Simulation summary

Q: What does DFT-PBEsol give for wurtzite AlN with substitutional Hf (8.33% of cations) and substitutional C (8.33% of anions) (stress-free, one quasi-random Al44Hf4C4N44 cell, single domain) (remark: not checked against measurements)?
A: The stiffness tensor element c11 is 351 GPa, the stiffness tensor element c12 is 149 GPa, the stiffness tensor element c13 is 109 GPa, the stiffness tensor element c33 is 313 GPa and the stiffness tensor element c44 is 113 GPa.

Q: What does DFT-r2SCAN give for polar orthorhombic (Pca21) Hf0.5Zr0.5O2 with Ga on 6.25% of the cation sites and compensating vacancies on 1.56% of the O sites ((001) film at -3% biaxial strain, one quasi-random Hf15Zr15Ga2O63 cell, single domain, axis 1 the long one and 3 along the polarization as counted from fluorite) (remark: not checked against measurements)?
A: The stiffness tensor element c11 is 432 GPa, the stiffness tensor element c22 is 409 GPa, the stiffness tensor element c33 is 437 GPa, the stiffness tensor element c23 is 166 GPa, the stiffness tensor element c13 is 129 GPa and the stiffness tensor element c12 is 209 GPa.

Task: estimate the DFT-r2SCAN result for beryllium-doped wurtzite ZnO (33.3% of cation sites) (stress-free, one quasi-random Zn32Be16O48 cell, single domain) (remark: not checked against measurements).
Answer: stiffness tensor element c11 249 GPa, stiffness tensor element c12 126 GPa, stiffness tensor element c13 112 GPa, stiffness tensor element c33 249 GPa and stiffness tensor element c44 57 GPa

Task: estimate the DFT-HSE06 result for 12.5% Si-substituted polar orthorhombic HfO2 (Pca21) with layer-by-layer dopant filling of adjacent cation planes normal to a (stress-free, Hf28Si4O64 cell, single domain, axis 1 the long one and 3 along the polarization as counted from fluorite) (remark: not checked against measurements).
Answer: stiffness tensor element c11 328 GPa, stiffness tensor element c22 393 GPa, stiffness tensor element c33 391 GPa, stiffness tensor element c23 142 GPa, stiffness tensor element c13 98 GPa and stiffness tensor element c12 137 GPa

Task: estimate the r²SCAN+rVV10 result for boron-doped wurtzite Al0.75Sc0.25N (12.5% of cation sites) (stress-free, one quasi-random Al30Sc12B6N48 cell, single domain) (remark: not checked against measurements).
Answer: stiffness tensor element c11 305 GPa, stiffness tensor element c12 146 GPa, stiffness tensor element c13 128 GPa, stiffness tensor element c33 230 GPa and stiffness tensor element c44 108 GPa

Q: What does DFT-PBEsol give for polar orthorhombic (Pca21) Hf0.5Zr0.5O2 with Al on 12.5% of the cation sites, Ti on 6.25% of the cation sites and compensating vacancies on 3.12% of the O sites (stress-free, one quasi-random Hf13Zr13Al4Ti2O62 cell, single domain, axis 1 the long one and 3 along the polarization as counted from fluorite) (remark: not checked against measurements; a more distorted form of the stress-free polar phase is lower)?
A: The stiffness tensor element c11 is 241 GPa, the stiffness tensor element c22 is 309 GPa, the stiffness tensor element c33 is 302 GPa, the stiffness tensor element c23 is 106 GPa, the stiffness tensor element c13 is 50 GPa and the stiffness tensor element c12 is 105 GPa.

Task: estimate the DFT-r2SCAN result for polar orthorhombic (Pca21) HfO2 with Y on 6.25% of the cation sites and compensating vacancies on 1.56% of the O sites (stress-free, one quasi-random Hf30Y2O63 cell, single domain, axis 1 the long one and 3 along the polarization as counted from fluorite) (remark: not checked against measurements).
Answer: stiffness tensor element c11 366 GPa, stiffness tensor element c22 396 GPa, stiffness tensor element c33 395 GPa, stiffness tensor element c23 129 GPa, stiffness tensor element c13 110 GPa and stiffness tensor element c12 143 GPa

Task: estimate the DFT (LDA) result for scandium-doped wurtzite GaN (58.3% of cation sites) (stress-free, one quasi-random Sc28Ga20N48 cell, single domain) (remark: not checked against measurements).
Answer: stiffness tensor element c11 270 GPa, stiffness tensor element c12 179 GPa, stiffness tensor element c13 135 GPa, stiffness tensor element c33 126 GPa and stiffness tensor element c44 105 GPa

Q: What does DFT-r2SCAN give for polar orthorhombic (Pca21) Hf0.5Zr0.5O2 with Mg on 3.12% of the cation sites and compensating vacancies on 1.56% of the O sites ((001) film at -1% biaxial strain, one quasi-random Zr16Hf15MgO63 cell, single domain, axis 1 the long one and 3 along the polarization as counted from fluorite) (remark: not checked against measurements)?
A: The stiffness tensor element c11 is 395 GPa, the stiffness tensor element c22 is 397 GPa, the stiffness tensor element c33 is 407 GPa, the stiffness tensor element c23 is 138 GPa, the stiffness tensor element c13 is 120 GPa and the stiffness tensor element c12 is 163 GPa.

Task: estimate the DFT-r2SCAN result for lutetium-doped wurtzite AlN (8.33% of cation sites) ((0001) film at +2% biaxial strain, one quasi-random Al44Lu4N48 cell, single domain) (remark: not checked against measurements).
Answer: stiffness tensor element c11 335 GPa, stiffness tensor element c12 114 GPa, stiffness tensor element c13 110 GPa, stiffness tensor element c33 281 GPa and stiffness tensor element c44 121 GPa

Task: estimate the DFT-r2SCAN result for wurtzite Al0.75Sc0.25N co-doped with Ca (2.08% of cation sites) and Si (2.08% of cation sites) (stress-free, one quasi-random Al34Sc12SiCaN48 cell, single domain) (remark: not checked against measurements).
Answer: stiffness tensor element c11 321 GPa, stiffness tensor element c12 142 GPa, stiffness tensor element c13 125 GPa, stiffness tensor element c33 253 GPa and stiffness tensor element c44 101 GPa

Q: What does r²SCAN+rVV10 give for wurtzite AlN with Be on 16.7% of the cation sites and Zr on 16.7% of the cation sites (stress-free, one quasi-random Al32Be8Zr8N48 cell, single domain) (remark: not checked against measurements)?
A: The stiffness tensor element c11 is 300 GPa, the stiffness tensor element c12 is 137 GPa, the stiffness tensor element c13 is 129 GPa, the stiffness tensor element c33 is 271 GPa and the stiffness tensor element c44 is 106 GPa.

Task: estimate the DFT-PBEsol result for wurtzite AlN co-doped with Ca (8.33% of cation sites) and Ti (8.33% of cation sites) ((0001) film at -1% biaxial strain, one quasi-random Al40Ca4Ti4N48 cell, single domain) (remark: not checked against measurements).
Answer: stiffness tensor element c11 328 GPa, stiffness tensor element c12 147 GPa, stiffness tensor element c13 118 GPa, stiffness tensor element c33 296 GPa and stiffness tensor element c44 89 GPa

Task: estimate the DFT (LDA) result for polar orthorhombic (Pca21) ZrO2 with Sr on 3.12% of the cation sites and compensating vacancies on 1.56% of the O sites ((111) film at -1% biaxial strain, one quasi-random Zr31SrO63 cell, single domain, axis 1 the long one and 3 along the polarization as counted from fluorite) (remark: not checked against measurements).
Answer: stiffness tensor element c11 400 GPa, stiffness tensor element c22 371 GPa, stiffness tensor element c33 353 GPa, stiffness tensor element c23 125 GPa, stiffness tensor element c13 134 GPa and stiffness tensor element c12 169 GPa

Q: What does r²SCAN+rVV10 give for polar orthorhombic ZrO2 (space group 29) with a cation-site Ge fraction of 6.25% ((001) film at -1% biaxial strain, one quasi-random Zr30Ge2O64 cell, single domain, axis 1 the long one and 3 along the polarization as counted from fluorite) (remark: not checked against measurements)?
A: The stiffness tensor element c11 is 357 GPa, the stiffness tensor element c22 is 382 GPa, the stiffness tensor element c33 is 397 GPa, the stiffness tensor element c23 is 138 GPa, the stiffness tensor element c13 is 110 GPa and the stiffness tensor element c12 is 148 GPa.

Q: What does DFT-PBEsol give for polar orthorhombic Hf0.5Zr0.5O2 (space group 29) with a cation-site Ti fraction of 6.25% ((001) film at 0% biaxial strain, one quasi-random Hf15Zr15Ti2O64 cell, single domain, axis 1 the long one and 3 along the polarization as counted from fluorite) (remark: not checked against measurements)?
A: The stiffness tensor element c11 is 339 GPa, the stiffness tensor element c22 is 376 GPa, the stiffness tensor element c33 is 367 GPa, the stiffness tensor element c23 is 119 GPa, the stiffness tensor element c13 is 95 GPa and the stiffness tensor element c12 is 128 GPa.

Q: What does DFT-r2SCAN give for N-doped Pca2₁ HfO2 with N substituting on 3.12% of the anion sublattice and compensating O vacancies on 1.56% of O sites (stress-free, Hf32O61N2 cell, single domain, axis 1 the long one and 3 along the polarization as counted from fluorite) (remark: not checked against measurements)?
A: The stiffness tensor element c11 is 392 GPa, the stiffness tensor element c22 is 411 GPa, the stiffness tensor element c33 is 418 GPa, the stiffness tensor element c23 is 136 GPa, the stiffness tensor element c13 is 115 GPa and the stiffness tensor element c12 is 150 GPa.

Task: estimate the DFT-r2SCAN result for wurtzite AlN with Y on 41.7% of the cation sites (stress-free, one quasi-random Al28Y20N48 cell, single domain) (remark: not checked against measurements).
Answer: stiffness tensor element c11 226 GPa, stiffness tensor element c12 119 GPa, stiffness tensor element c13 119 GPa, stiffness tensor element c33 195 GPa and stiffness tensor element c44 70 GPa

Task: estimate the r²SCAN+rVV10 result for wurtzite GaN co-doped with Li (8.33% of cation sites) and Hf (16.7% of cation sites) (stress-free, one quasi-random Ga36Hf8Li4N48 cell, single domain) (remark: not checked against measurements).
Answer: stiffness tensor element c11 286 GPa, stiffness tensor element c12 126 GPa, stiffness tensor element c13 106 GPa, stiffness tensor element c33 257 GPa and stiffness tensor element c44 78 GPa

Task: estimate the DFT-HSE06 result for polar orthorhombic (Pca21) Hf0.5Zr0.5O2 with Dy on 6.25% of the cation sites and compensating vacancies on 1.56% of the O sites (stress-free, one quasi-random Hf15Zr15Dy2O63 cell, single domain, axis 1 the long one and 3 along the polarization as counted from fluorite) (remark: not checked against measurements).
Answer: stiffness tensor element c11 348 GPa, stiffness tensor element c22 393 GPa, stiffness tensor element c33 391 GPa, stiffness tensor element c23 128 GPa, stiffness tensor element c13 104 GPa and stiffness tensor element c12 136 GPa

Task: estimate the DFT-PBEsol result for defective WZ AlN ([V_cation] = 4.17% of cation sites, [V_N] = 4.17% of N sites, mutually compensating) (stress-free, Al46N46 cell, single domain).
Answer: stiffness tensor element c11 323 GPa, stiffness tensor element c12 126 GPa, stiffness tensor element c13 95 GPa, stiffness tensor element c33 279 GPa and stiffness tensor element c44 95 GPa

Task: estimate the DFT-PBEsol result for wurtzite AlN co-doped with Zn (8.33% of cation sites) and Si (8.33% of cation sites) ((0001) film at -2% biaxial strain, one quasi-random Al40Zn4Si4N48 cell, single domain) (remark: not checked against measurements).
Answer: stiffness tensor element c11 403 GPa, stiffness tensor element c12 163 GPa, stiffness tensor element c13 111 GPa, stiffness tensor element c33 407 GPa and stiffness tensor element c44 98 GPa

Task: estimate the DFT-r2SCAN result for polar orthorhombic (Pca21) HfO2 with Ca on 3.12% of the cation sites and compensating vacancies on 1.56% of the O sites ((111) film at +1% biaxial strain, one quasi-random Hf31CaO63 cell, single domain, axis 1 the long one and 3 along the polarization as counted from fluorite) (remark: not checked against measurements).
Answer: stiffness tensor element c11 332 GPa, stiffness tensor element c22 389 GPa, stiffness tensor element c33 391 GPa, stiffness tensor element c23 123 GPa, stiffness tensor element c13 94 GPa and stiffness tensor element c12 124 GPa

Q: What does DFT (LDA) give for polar orthorhombic (Pca21) Hf0.5Zr0.5O2 with Al on 6.25% of the cation sites and compensating vacancies on 1.56% of the O sites ((111) film at +1% biaxial strain, one quasi-random Hf15Zr15Al2O63 cell, single domain, axis 1 the long one and 3 along the polarization as counted from fluorite) (remark: not checked against measurements)?
A: The stiffness tensor element c11 is 331 GPa, the stiffness tensor element c22 is 386 GPa, the stiffness tensor element c33 is 391 GPa, the stiffness tensor element c23 is 133 GPa, the stiffness tensor element c13 is 105 GPa and the stiffness tensor element c12 is 134 GPa.